Calculated properties

Within PBEsol, ordered AlAs$_{0.2}$Sb$_{0.8}$ in R3m, no. 160 (+1% uniaxial strain along [1-100]) is found to have a lowest q = 0 optical phonon frequency ν$_{opt}$ (minus sign if imaginary) of 37.20 cm-1.

LaPd$_2$Ga in R$\bar{3}$m, no. 166 was studied in r2SCAN, where its lowest q = 0 optical phonon frequency ν$_{opt}$ (minus sign if imaginary) equals 83.88 cm-1.

Within HSE06, ScInS2 in R-3m is found to have a bulk modulus of 52 GPa.

Within LAK, Y$_2$AsN in P4/mmm, no. 123 is found to have a volume of 20.6 Å3/atom.

Within rVV10, PtPdSe$_4$ in P2$_1$/c, no. 14 (+4.5% biaxial strain in the (001) plane) is found to have a lowest q = 0 optical phonon frequency ν$_{opt}$ (minus sign if imaginary) of 33.44 cm-1.

TaCo$_2$Sb$_2$ in P$\bar{3}$m1, no. 164 was studied in HSE06, where its lowest q = 0 optical phonon frequency ν$_{opt}$ (minus sign if imaginary) equals 102.1 cm-1.

Y2ScPt6Pd3 in C2/m was studied in HSEsol, where its average DOS within approximately ±0.4 eV of the Fermi level equals 0.492 states/eV per atom and its YPt$_2$Pd–ScPt$_2$Pd mixing energy (P4/mmm endmembers as reference) equals 9.735 meV per atom.

CTe$_2$ (carbon ditelluride) in Pa$\bar{3}$, no. 205 was studied in r2SCAN+D3(BJ), where its volume equals 36.0 Å3/atom.

Within PBEsol+DMFT, PbMnF$_6$ in R$\bar{3}$m, no. 166 is found to have a calculated band gap E$_g$ of 3.32 eV.

Within Stillinger-Weber (force field), ordered HgS$_{0.8}$Te$_{0.2}$ in R3m, no. 160 is found to have a bulk modulus of 62 GPa.

Cd$_3$HgTl$_4$Cl$_4$ in I$\bar{4}$2m, no. 121 (-1.2% biaxial strain in the (001) plane) was studied in r2SCAN+SOC, where its average DOS within approximately ±0.4 eV of the Fermi level equals 0.110 states/eV per atom.

KSnFI2 in P21/m (-1.5% biaxial strain in the (001) plane) was studied in MS-PBEl, where its calculated smallest direct gap equals 2.893 eV.

Within r2SCAN+D3(BJ)-ATM, YScF$_6$ in Fm$\bar{3}$m, no. 225 (remark: without LO-TO splitting) is found to have a top zone-centre optical mode of 622 cm-1.

MgTiIrAl in F-43m (+2.4% biaxial strain in the (001) plane) was studied in MACE-MPA-0 (machine-learned potential), where its volume equals 15.6 Å3/atom.

Li3Tl in Fm-3m was studied in rVV10 (remark: without LO-TO splitting), where its top zone-centre optical mode equals 331 cm-1.

Within HISS, LaHfGa$_2$ in Cmmm, no. 65 is found to have a calculated band gap E$_g$ of 0.00 eV.

Within r2SCAN+SOC, LaPdGa$_2$Al$_4$ in P4/mmm, no. 123 is found to have an average DOS within approximately ±0.2 eV of the Fermi level of 0.211 states/eV per atom.

NaAg$_3$Br$_3$I in P4/mmm, no. 123 was studied in vdW-DF-cx, where its enthalpy of formation equals -0.81 eV per atom.

Ga3BP4 in P-4m2 (+1.5% biaxial strain in the (001) plane) was studied in PBEsol, where its volume equals 18.1 Å3/atom.

Within PBEsol, YZrC$_2$ in P4/mmm, no. 123 is found to have an average DOS within approximately ±0.2 eV of the Fermi level of 0.421 states/eV per atom, a mean Fermi speed of 6.288 10⁵ m/s, a modulus of rigidity (Hill average) of 115.5 GPa, an isotropic Young's modulus in the Voigt–Reuss–Hill (VRH) scheme of 285.4 GPa, a stiffness matrix element C11 of 323.6 GPa and a stiffness matrix element C12 of 123.0 GPa.

Au3Cu5 in Cmmm was studied in PET-MAD-S 1.6 (machine-learned potential) (remark: without LO-TO splitting), where its top zone-centre optical mode equals 201 cm-1.

TaTi3Sb2P2 in P3m1 (on the lattice of ZrTi3Sb2P2) was studied in HSE06, where its calculated band gap E$_g$ equals 0.00 eV.

Within r2SCAN, TiNb$_2$WN$_4$ in Pmm2, no. 25 is found to have a resistivity ρ at 300 K of 29.8 uOhm cm.

Experiment gives unstrained MgSe (zincblende, F-43m) a band gap of 4.0 eV. wurtzite magnesium selenide in P6$_3$mc, no. 186 (+2.4% biaxial strain in the (10-10) plane) was studied in HSE06, where its calculated band gap E$_g$ equals 3.45 eV.